Simulation summary

Task: estimate the r²SCAN result for an O atom (bonded to 2 In and 2 Ga; to 3 In and 2 Ga without the defect; 3.65 Å from the defect) at interstitial H (charge -1; as a hydroxyl; nearest metals Ga at 2.3 Å, In at 2.4 Å, Ga at 2.4 Å, Ga at 2.6 Å and In at 3.0 Å) in amorphous InGaZnO4 (remark: such values missed their lab check; a learned potential made the glass; metals trap two of the electrons, and in HSE06 such forms are almost never as stable as charge +1; includes a lasting rearrangement of the glass).
Answer: electric quadrupole coupling constant C_Q of the O-17 nucleus 4.90 MHz and EFG asymmetry parameter η 0.53